ZnGe2SiTe2 (R3m), sheet, 1 layer by PET-OMat-S (machine-learned potential) (remark: doubtful: it includes the strain energy of another functional's geometry) => formation energy 0.03 eV per atom
(001)-oriented monoclinic Al2Si2O7 surface (#15), 8.8 Å thick film by PBE => computed band gap 4.68 eV
niccolite (NiAs) by PBE (remark: doubtful) => mean Fermi velocity 5.245 10⁵ m/s
trigonal Sn2GePb (#156) by PBEsol => volume 33.2 Å³ per atom